Calculated properties

Formula; Space group; Functional; ΔEf [eV atom⁻¹]
Hf2Se; R3m; DFT-r2SCAN; -0.87